First-principles data

DD-RSH-CAM predicts that a neutral P-site vacancy (VP) (next to 4 Ga) in Ga3In2P3S3 in Pm, no. 6 (33-atom cell) (remark: doubtful: the k-mesh, or the interpolation on it, may be too coarse) has a calculated widest gap in the density of states around E_F of 1.165 eV, a net magnetic moment of the simulation cell (spin only) of 0.000 Bohr magnetons and a largest local spin magnetic moment μ_spin of 0.000 Bohr magnetons.

HSE06 hybrid DFT predicts that a neutral interstitial B atom (B_i) in GaPtSc in P-6m2, no. 187 (36-atom cell) (remark: doubtful: the cells may differ in a second way, such as a distortion that only some of them made, so their differences needn't come from the stated change) has an electronic density of states near the Fermi level (within about 0.4 eV) of 0.355 states/eV per atom.

HSE12s gives MoCs2OCl5 (1 0 0) in I4mm, no. 107 (10.7 Å film) a calculated VBM–CBM gap of 2.9 eV.

rev-vdW-DF2 gives ScBN2 (0 0 1) in C2/m, no. 12 (4.9 Å film) (remark: doubtful: it includes the strain energy of another functional's geometry) a γ_surf of 0.7 J m⁻².

r2SCAN meta-GGA predicts that a (100) film of Pd7In (about 8 Å thick, with Mg for the outermost In) has an electronic density of states near the Fermi level (within about 0.2 eV) of 1.276 states/eV per atom.

HSE12 gives Ca3Pt7Zn2 in C2/m an electronic density of states near the Fermi level (within about 0.4 eV) of 0.349 states/eV per atom.

MACE-MPA-0 (machine-learned potential) gives Pd5O8 in F-43m, no. 216 a bulk modulus of 109 GPa.

SCAN gives Sr4BiP2 in I-42d an electronic density of states near the Fermi level (within about 0.4 eV) of 0.729 states/eV per atom.